DFT results

- TaPd6Cu5, (010) surface slab, about 12 Å thick ({110} on the underlying tetragonal axes), with Au for the outermost Cu: PBEsol electronic DOS in a window of about ±0.2 eV centered on the Fermi energy 0.357 states/eV per atom
- La5AgZn4 [P4/mmm]: PBEsol electronic DOS in a window of about ±0.2 eV centered on the Fermi energy 1.054 states/eV per atom, polycrystalline shear modulus in the Voigt-Reuss-Hill approximation 24.38 GPa, Young's modulus (Voigt–Reuss–Hill average) 63.51 GPa, single-crystal elastic constant C11 73.10 GPa, single-crystal elastic constant C12 44.23 GPa, single-crystal elastic constant C13 44.65 GPa
- Mo3Ag [Cmmm], (010)-oriented surface, 4.3 Å film: r2SCAN electronic DOS in a window of about ±0.2 eV centered on the Fermi energy 0.787 states/eV per atom
- VNi2Al [P4/mmm], (110)-oriented surface, 3.7 Å film: PBEsol+SOC electronic DOS in a window of about ±0.2 eV centered on the Fermi energy 1.065 states/eV per atom, largest local spin magnetic moment μ_spin 0.611 μ_B, magnitude of the largest atomic orbital magnetic moment 0.004 μ_B